Simulation summary

r²SCAN run on tetragonal CoPd4Al5 [P4/mmm] finished: total magnetic moment per atom = 0.1 μB per atom